GaAlNP [Pmn21], Mn substituting for Al, 12.5% Mn by mBEEF => total spin magnetic moment of the cell 4 μ_B, largest local magnetic moment (spin contribution) 3.748 μ_B
Ga3AlAs4 [P3m1], Te substituting for As (site 6 of 8), 1 in 24 by HSE06 (remark: doubtful: it includes the strain energy of another functional's geometry) => substitution energy 1.33 eV
tetragonal V$_{5}$MnFe$_{4}$ (110) [P4/mmm], 8.0 Å slab by SevenNet-0 (machine-learned potential) => surface energy 2.00 J/m^2
cubic Zr$_{6}$AuSn [Pm$\bar{3}$] by HSE06 => density of states N(E) averaged over approximately E$_{F}$ ± 0.4 eV 0.626 states/eV per atom
CoAg3Cu2 [C2/m], (100) surface, 4.1 Å film by HSE06 => magnetization M 0.33 μ_B/atom
hexagonal Ba$_{4}$Mg$_{2}$RhCu [P$\bar{6}$m2], Au incorporated on the Cu sublattice (Au$_{Cu}$), substituted fraction x = 1/4 by mBEEF => density of states N(E) averaged over approximately E$_{F}$ ± 0.4 eV 0.838 states/eV per atom
tetragonal SrCo$_{2}$C$_{2}$ [I4/mmm], Mn incorporated on the Co sublattice (Mn$_{Co}$), substituted fraction x = 1/10 by HSE06 => density of states N(E) averaged over approximately E$_{F}$ ± 0.4 eV 0.194 states/eV per atom
monoclinic Zn$_{2}$SiF$_{8}$ [C2/m], O incorporated on the F sublattice (O$_{F}$) (2-fold site), substituted fraction x = 1/24 by SevenNet-l3i5 (machine-learned potential) => substitution energy 3.23 eV
2H-VSe2 [P63/mmc], neutral H interstitial, 24-atom cell by r²SCAN+D3(BJ) => displacement d$_{max}$ of the most displaced host atom 0.075 Å
monoclinic ordered In$_{2}$S$_{1.5}$Se$_{1.5}$ [Pm], 2D sheet, 1L by r²SCAN+D3(BJ) (remark: doubtful) => electron affinity 4.40 eV
monoclinic ordered CuAlS$_{1.5}$Te$_{0.5}$ [C2], I incorporated on the S sublattice (I$_{S}$) (site 1 of 2), substituted fraction x = 1/12 by r²SCAN => cell length a 12.20 Å, unit-cell edge length b 5.513 Å, unit cell dimension c 5.539 Å, average nearest-neighbor distance at the 4-coordinate dopant site 3.192 Å, volumetric strain based on volume per atom 3.227 %
monoclinic Au$_{3}$InSbBi (010) [P2$_{1}$/m], 6.1 Å slab by HSE06 (remark: doubtful: it includes the strain energy of another functional's geometry) => surface energy 0.49 J/m^2